Calculated properties

With harmonic transition-state theory on optB88-vdW//rev-vdW-DF2, we obtain for the surface reaction Mo(N(CH3)2)4(ads) → Mo(CH3NCH2)(N(CH3)2)3(ads) + H(ads) on Mo(321) at a preadsorbed O coverage of 10.8 nm⁻² (1.67 nm² surface supercell) (remark: the same calculation in rev-vdW-DF2 missed its lab check on clean surfaces' barriers; the layer rearranges into a higher form than its reference, and a lower one may exist; may be too fast, as any rise to the separated fragments isn't counted) a base-10 logarithm of the forward reaction rate constant in s⁻¹ at 200 °C of 7.3, a base-10 logarithm of the forward reaction rate constant in s⁻¹ at 300 °C of 8.2, a base-10 logarithm of the forward reaction rate constant in s⁻¹ at 400 °C of 8.9 and a log10 of the probability of reaction per impinging gas molecule at 300 °C, provided the layer does not block it of 0.0.

With harmonic transition-state theory on RPBE//rev-vdW-DF2, we obtain for *CH3CNCH → *CH2CNCH + *H on the Co/Si-terminated CoSi2(110) facet a base-10 logarithm of the forward reaction rate constant in s⁻¹ at 200 °C of 4.2, a base-10 logarithm of the forward reaction rate constant in s⁻¹ at 300 °C of 5.7, a base-10 logarithm of the forward reaction rate constant in s⁻¹ at 400 °C of 6.7 and a log10 k_b (s⁻¹ per site, unit coverages) at 300 °C of 9.8.

With harmonic transition-state theory on rev-vdW-DF2, we obtain for the surface step H2O* + O* → 2 OH* on the Ir(211) surface at a preadsorbed O coverage of 9.1 nm⁻² (1.09 nm² surface supercell) (remark: this method missed its lab check on clean surfaces' barriers; the layer rearranges into a higher form than its reference, and a lower one may exist; the layer has a lower arrangement that the search missed; the search may have missed a lower arrangement of the layer) a log₁₀(k_1/s⁻¹), forward step, per site with θ = 1 for each adsorbed reactant, T = 200 °C of 10.9, a log₁₀(k_1/s⁻¹), forward step, per site with θ = 1 for each adsorbed reactant, T = 300 °C of 11.2, a log₁₀(k_1/s⁻¹), forward step, per site with θ = 1 for each adsorbed reactant, T = 400 °C of 11.4 and a log10 k_b (s⁻¹ per site, unit coverages) at 300 °C of 12.4.

With harmonic transition-state theory on RPBE//rev-vdW-DF2, we obtain for the reaction Rh(hfac)(CO)2* → Rh(hfac)(CO)* + CO* on Rh(111) precovered with 0.6 hfac per nm² (1.57 nm² cell, hfac: hexafluoroacetylacetonate) (remark: may be too fast, as any rise to the separated fragments isn't counted) a base-10 logarithm of the forward reaction rate constant in s⁻¹ at 200 °C of 12.7, a base-10 logarithm of the forward reaction rate constant in s⁻¹ at 300 °C of 12.9, a base-10 logarithm of the forward reaction rate constant in s⁻¹ at 400 °C of 13.0 and a log10 of the probability of reaction per impinging gas molecule at 300 °C, provided the layer does not block it of -7.4.

Calculations on H2O* → OH* + H* on Ru(10-15) with 0.6 p-cymene molecules per nm² preadsorbed (1.69 nm² cell, cymene: p-cymene) with harmonic transition-state theory on rev-vdW-DF2 (remark: this method missed its lab check on clean surfaces' barriers; the search may have missed a lower arrangement of the layer) yield a base-10 logarithm of the forward reaction rate constant in s⁻¹ at 200 °C of 7.3, a base-10 logarithm of the forward reaction rate constant in s⁻¹ at 300 °C of 8.2, a base-10 logarithm of the forward reaction rate constant in s⁻¹ at 400 °C of 8.8 and a log10 k_b (s⁻¹ per site, unit coverages) at 300 °C of 0.1.

Calculations on dissociation of adsorbed CH3C(CH)CH3 into CH3C(C)CH3* and H* on Al-terminated ZrAl3(110) (D0₂₃ structure) with harmonic transition-state theory on rev-vdW-DF2 (remark: this method missed its lab check on barriers) yield a base-10 logarithm of the forward reaction rate constant in s⁻¹ at 200 °C of 5.3, a base-10 logarithm of the forward reaction rate constant in s⁻¹ at 300 °C of 6.6, a base-10 logarithm of the forward reaction rate constant in s⁻¹ at 400 °C of 7.5 and a log10 k_b (s⁻¹ per site, unit coverages) at 300 °C of 8.5.

With harmonic transition-state theory on optB88-vdW//rev-vdW-DF2, we obtain for the reaction Al(CH3)3* → Al(CH3)2* + CH3* on Al-terminated RuAl(100) precovered with 1.2 (EtCp) per nm² (1.61 nm² surface supercell) (remark: the same calculation in rev-vdW-DF2 missed its lab check on clean surfaces' barriers; the barrier may be too high, as the path starts above the reactants' lowest state; the saddle has no imaginary mode on a rigid slab; the layer rearranges into a higher form than its reference, and a lower one may exist; the search may have missed a lower arrangement of the layer; may be too fast, as any rise to the separated fragments isn't counted) a base-10 logarithm of the forward reaction rate constant in s⁻¹ at 200 °C of 7.9, a base-10 logarithm of the forward reaction rate constant in s⁻¹ at 300 °C of 8.7, a base-10 logarithm of the forward reaction rate constant in s⁻¹ at 400 °C of 9.3 and a log10 of the probability of reaction per impinging gas molecule at 300 °C, provided the layer does not block it of 0.0.

With harmonic transition-state theory on rev-vdW-DF2, we obtain for the reaction Si2H6* → 2 SiH3* on Si-terminated tetragonal MoSi2(112) precovered with 2.4 (CH3)3CN per nm² (1.65 nm² surface supercell) (remark: this method missed its lab check on clean surfaces' barriers) a base-10 logarithm of the forward reaction rate constant in s⁻¹ at 200 °C of -3.0, a base-10 logarithm of the forward reaction rate constant in s⁻¹ at 300 °C of -0.6, a base-10 logarithm of the forward reaction rate constant in s⁻¹ at 400 °C of 1.1, a log10 k_b (s⁻¹ per site, unit coverages) at 300 °C of -3.8 and a log10 of the probability of reaction per impinging gas molecule at 300 °C, provided the layer does not block it of -13.0.

Calculations on Al(C2H5)2Cl(ads) → Al(C2H5)2(ads) + Cl(ads) on Al/Cu-terminated η2-CuAl(001) in the b < c < a axis setting with harmonic transition-state theory on r2SCAN+rVV10//rev-vdW-DF2 (remark: the same calculation in rev-vdW-DF2 missed its lab check on barriers) yield a base-10 logarithm of the forward reaction rate constant in s⁻¹ at 200 °C of 4.6, a base-10 logarithm of the forward reaction rate constant in s⁻¹ at 300 °C of 6.0, a base-10 logarithm of the forward reaction rate constant in s⁻¹ at 400 °C of 7.1, a log10 k_b (s⁻¹ per site, unit coverages) at 300 °C of 8.0 and a log10 of the reactive sticking coefficient at 300 °C of 0.0.

With harmonic transition-state theory on optB88-vdW//rev-vdW-DF2, we obtain for the splitting of surface-bound CH2CO into surface-bound CH2C and one oxygen adatom on the nickel/silicon-terminated (010) face of NiSi (b the shortest axis, c the longest) (remark: the same calculation in rev-vdW-DF2 missed its lab check on barriers) a base-10 logarithm of the forward reaction rate constant in s⁻¹ at 200 °C of -1.8, a base-10 logarithm of the forward reaction rate constant in s⁻¹ at 300 °C of 0.8, a base-10 logarithm of the forward reaction rate constant in s⁻¹ at 400 °C of 2.7, a log10 k_b (s⁻¹ per site, unit coverages) at 300 °C of -7.6 and a log10 of the reactive sticking coefficient at 300 °C of 0.0.